| Formula | Symmetry | Functional | Mean Bader charge (Rh) [e] | Mean Bader charge (Pd) [e] | Mean Bader charge (Zn) [e] | Mean Bader charge (Ga) [e] |
|---|---|---|---|---|---|---|
| tetragonal Rh-Pd-Zn-Ga compound RhPdZnGa | No. 99 | r2SCAN | -0.62 | -0.51 | 0.47 | 0.65 |